HSE06 predicts that AlO₇RbSe₂ in R-3m, #166 has a calculated least direct gap of 4.83 eV and a calculated band gap with spin-orbit coupling of 4.78 eV.

r2SCAN predicts that Al₈Mn₄Th in I4/mmm, #139 has a shear modulus of 74.4 GPa, a Young's modulus of 177 GPa, a Poisson ratio of 0.19, a density of 5.34 g/cm³, a hydrostatic bulk modulus of 94.2 GPa and a universal anisotropy index of 0.24.